DFT results

When P replacing Si (P_Si) (site 1 of 8) in GeSi₈C in R3m (1/32 substitution) is calculated with TM (remark: doubtful: it includes the strain energy of another functional's geometry), the substitution energy is -0.5 eV.